r2SCAN meta-GGA run on YRuSi [P4/nmm], neutral missing Si atom, supercell of 24 atoms finished: average outward movement of the atoms coordinating the defect site = 0.015 angstrom, largest host-atom relaxation distance = 0.082 angstrom
r2SCAN meta-GGA run on Ti4VCrN6 [C2/m], neutral missing Ti atom (site 2 of 2), supercell of 24 atoms (remark: doubtful) finished: average outward movement of the atoms coordinating the defect site = 0.077 angstrom, largest host-atom relaxation distance = 0.100 angstrom
HSE06 hybrid DFT run on RbC3O3 (rubidium rhodizonate) [C2/m], neutral missing Rb atom, supercell of 28 atoms finished: average outward movement of the atoms coordinating the defect site = 0.137 angstrom, largest host-atom relaxation distance = 0.582 angstrom
r2SCAN meta-GGA run on La6AlBi [P4/mmm], neutral missing La atom (next to 2 Al, 2 Bi and 8 La), supercell of 32 atoms finished: average outward movement of the atoms coordinating the defect site = -0.148 angstrom, largest host-atom relaxation distance = 0.405 angstrom
r2SCAN meta-GGA run on Hf2RhAu3 [P4mm], neutral missing Au atom (next to 1 Au, 5 Hf and 4 Rh), supercell of 24 atoms finished: average outward movement of the atoms coordinating the defect site = -0.044 angstrom, largest host-atom relaxation distance = 0.171 angstrom
r2SCAN meta-GGA run on InGa3Al3P7 [R3m], neutral missing Ga atom (site 2 of 3), supercell of 42 atoms finished: average outward movement of the atoms coordinating the defect site = -0.061 angstrom, largest host-atom relaxation distance = 0.104 angstrom
r²SCAN+rVV10 run on CoRe2O8 [P-3], neutral missing Re atom, supercell of 33 atoms finished: average outward movement of the atoms coordinating the defect site = -0.724 angstrom, largest host-atom relaxation distance = 2.200 angstrom
r2SCAN meta-GGA run on Ag14InSn [P4/mmm], neutral missing Ag atom (site 1 of 5), supercell of 32 atoms finished: average outward movement of the atoms coordinating the defect site = -0.047 angstrom, largest host-atom relaxation distance = 0.082 angstrom